{"compound": "hexagonal Ti3BeB5", "space_group": "P-62m", "system": "spin-orbit: if heavy", "method": "r²SCAN", "electrical resistivity due to phonon scattering at 300 K in the direction of highest conductivity (r²SCAN plus any spin-orbit coupling correction) [μΩ-cm]": 6.93, "maximum-to-minimum directional resistivity ratio from r2SCAN with any spin-orbit coupling correction": 1.61, "electrical resistivity due to phonon scattering at 77 K in the Ziman approximation, using r2SCAN with any correction for spin-orbit interaction [μΩ-cm]": 0.23, "temperature coefficient of the phonon-limited resistivity at 300 K [% per K]": 0.534, "Drude relaxation time at 300 K (r2SCAN, with any spin-orbit correction) [fs]": 29.7, "unscreened free-carrier plasma energy (r2SCAN meta-GGA, any SOC correction included) [eV]": 4.56}
{"compound": "tetragonal ScTi4C4O", "space_group": "I4/m", "system": "spin-orbit: if heavy", "method": "r²SCAN", "electrical resistivity due to phonon scattering at 300 K in the direction of highest conductivity (r²SCAN plus any spin-orbit coupling correction) [μΩ-cm]": 11.79, "maximum-to-minimum directional resistivity ratio from r2SCAN with any spin-orbit coupling correction": 1.72, "electrical resistivity due to phonon scattering at 77 K in the Ziman approximation, using r2SCAN with any correction for spin-orbit interaction [μΩ-cm]": 0.67, "temperature coefficient of the phonon-limited resistivity at 300 K [% per K]": 0.529, "Drude relaxation time at 300 K (r2SCAN, with any spin-orbit correction) [fs]": 19.4, "unscreened free-carrier plasma energy (r2SCAN meta-GGA, any SOC correction included) [eV]": 3.92}
{"compound": "hexagonal Sc2SiBSe", "space_group": "P63/mmc", "system": "spin-orbit: if heavy", "method": "r²SCAN", "electrical resistivity due to phonon scattering at 300 K in the direction of highest conductivity (r²SCAN plus any spin-orbit coupling correction) [μΩ-cm]": 16.86, "maximum-to-minimum directional resistivity ratio from r2SCAN with any spin-orbit coupling correction": 5.16, "phonon-limited electrical resistivity at 77 K from the Ziman formula [μΩ-cm]": 1.85, "relative increase in electron-phonon resistivity with temperature at 300 K in r²SCAN (spin-orbit correction included, if any) [% per K]": 0.430, "Drude relaxation time at 300 K (r2SCAN, with any spin-orbit correction) [fs]": 13.6, "unscreened free-carrier plasma energy (r2SCAN meta-GGA, any SOC correction included) [eV]": 3.95}
{"compound": "Co4Be17Al3", "space_group": "P-4m2", "method": "r²SCAN", "electrical resistivity due to phonon scattering at 300 K in the direction of highest conductivity (r²SCAN plus any spin-orbit coupling correction) [μΩ-cm]": 25.16}
{"compound": "Zr2V2C3", "space_group": "C2/m", "method": "r²SCAN", "electrical resistivity due to phonon scattering at 300 K in the direction of highest conductivity (r²SCAN plus any spin-orbit coupling correction) [μΩ-cm]": 28.56}
{"compound": "orthorhombic Sc3B3N", "space_group": "Cmcm", "system": "spin-orbit: if heavy", "method": "r²SCAN", "electrical resistivity due to phonon scattering at 300 K in the direction of highest conductivity (r²SCAN plus any spin-orbit coupling correction) [μΩ-cm]": 14.57, "maximum-to-minimum directional resistivity ratio from r2SCAN with any spin-orbit coupling correction": 15.55, "electrical resistivity due to phonon scattering at 77 K in the Ziman approximation, using r2SCAN with any correction for spin-orbit interaction [μΩ-cm]": 0.95, "relative increase in electron-phonon resistivity with temperature at 300 K in r²SCAN (spin-orbit correction included, if any) [% per K]": 0.515, "Drude relaxation time at 300 K (r2SCAN, with any spin-orbit correction) [fs]": 17.2, "unscreened free-carrier plasma energy (r2SCAN meta-GGA, any SOC correction included) [eV]": 3.43}
{"compound": "hexagonal Ti4ZnC3", "space_group": "P63/mmc", "system": "spin-orbit: if heavy", "method": "r²SCAN", "electrical resistivity due to phonon scattering at 300 K in the direction of highest conductivity (r²SCAN plus any spin-orbit coupling correction) [μΩ-cm]": 17.63, "maximum-to-minimum directional resistivity ratio from r2SCAN with any spin-orbit coupling correction": 3.90, "electrical resistivity due to phonon scattering at 77 K in the Ziman approximation, using r2SCAN with any correction for spin-orbit interaction [μΩ-cm]": 3.62, "relative increase in electron-phonon resistivity with temperature at 300 K in r²SCAN (spin-orbit correction included, if any) [% per K]": 0.403, "Drude relaxation time at 300 K (r2SCAN, with any spin-orbit correction) [fs]": 19.8, "unscreened free-carrier plasma energy (r2SCAN meta-GGA, any SOC correction included) [eV]": 3.25}
{"compound": "NaSc2B2O2", "space_group": "R-3m", "system": "spin-orbit: if heavy", "method": "r²SCAN", "electrical resistivity due to phonon scattering at 300 K in the direction of highest conductivity (r²SCAN plus any spin-orbit coupling correction) [μΩ-cm]": 75.82, "maximum-to-minimum directional resistivity ratio from r2SCAN with any spin-orbit coupling correction": 14.34, "electrical resistivity due to phonon scattering at 77 K in the Ziman approximation, using r2SCAN with any correction for spin-orbit interaction [μΩ-cm]": 6.10, "temperature coefficient of the phonon-limited resistivity at 300 K [% per K]": 0.470, "Drude relaxation time at 300 K (r2SCAN, with any spin-orbit correction) [fs]": 10.0, "unscreened free-carrier plasma energy (r2SCAN meta-GGA, any SOC correction included) [eV]": 2.11}
{"compound": "orthorhombic Sc4MgB6", "space_group": "Cmmm", "system": "spin-orbit: if heavy", "method": "r²SCAN", "electrical resistivity due to phonon scattering at 300 K in the direction of highest conductivity (r²SCAN plus any spin-orbit coupling correction) [μΩ-cm]": 16.10, "maximum-to-minimum directional resistivity ratio from r2SCAN with any spin-orbit coupling correction": 8.29, "phonon-limited electrical resistivity at 77 K from the Ziman formula [μΩ-cm]": 1.30, "relative increase in electron-phonon resistivity with temperature at 300 K in r²SCAN (spin-orbit correction included, if any) [% per K]": 0.497, "Drude relaxation time at 300 K (r2SCAN, with any spin-orbit correction) [fs]": 15.2, "unscreened free-carrier plasma energy (r2SCAN meta-GGA, any SOC correction included) [eV]": 3.57}
{"compound": "MgTi3N4", "space_group": "Pm-3m", "system": "spin-orbit: if heavy", "method": "r²SCAN", "electrical resistivity due to phonon scattering at 300 K in the direction of highest conductivity (r²SCAN plus any spin-orbit coupling correction) [μΩ-cm]": 22.77, "maximum-to-minimum directional resistivity ratio from r2SCAN with any spin-orbit coupling correction": 1.00, "electrical resistivity due to phonon scattering at 77 K in the Ziman approximation, using r2SCAN with any correction for spin-orbit interaction [μΩ-cm]": 1.49, "relative increase in electron-phonon resistivity with temperature at 300 K in r²SCAN (spin-orbit correction included, if any) [% per K]": 0.451, "Drude relaxation time at 300 K (r2SCAN, with any spin-orbit correction) [fs]": 6.8, "unscreened free-carrier plasma energy (r2SCAN meta-GGA, any SOC correction included) [eV]": 5.62}
{"compound": "cubic MgPdBe4", "space_group": "F-43m", "system": "spin-orbit: if heavy", "method": "r²SCAN", "electrical resistivity due to phonon scattering at 300 K in the direction of highest conductivity (r²SCAN plus any spin-orbit coupling correction) [μΩ-cm]": 28.28, "maximum-to-minimum directional resistivity ratio from r2SCAN with any spin-orbit coupling correction": 1.00, "electrical resistivity due to phonon scattering at 77 K in the Ziman approximation, using r2SCAN with any correction for spin-orbit interaction [μΩ-cm]": 2.00, "temperature coefficient of the phonon-limited resistivity at 300 K [% per K]": 0.490, "Drude relaxation time at 300 K (r2SCAN, with any spin-orbit correction) [fs]": 40.8, "unscreened free-carrier plasma energy (r2SCAN meta-GGA, any SOC correction included) [eV]": 2.06}
{"compound": "rhombohedral Pd3B2", "space_group": "R-3c", "system": "spin-orbit: if heavy", "method": "r²SCAN", "electrical resistivity due to phonon scattering at 300 K in the direction of highest conductivity (r²SCAN plus any spin-orbit coupling correction) [μΩ-cm]": 16.24, "maximum-to-minimum directional resistivity ratio from r2SCAN with any spin-orbit coupling correction": 1.05, "electrical resistivity due to phonon scattering at 77 K in the Ziman approximation, using r2SCAN with any correction for spin-orbit interaction [μΩ-cm]": 2.65, "relative increase in electron-phonon resistivity with temperature at 300 K in r²SCAN (spin-orbit correction included, if any) [% per K]": 0.385, "τ_Drude(300 K) [fs]": 15.5, "Drude plasma frequency calculated with r2SCAN [eV]": 4.37}